First-principles data

formula	method	terrace barrier [eV]	log10 of the islands per cm²	seed left bare at 1 ML [%]	atoms swapped into the seed [%]
homoepitaxial Pd(100) film grown at 445 K and 0.01 ML/s	VASP (PBE)	0.737	12.08	24.5	0.0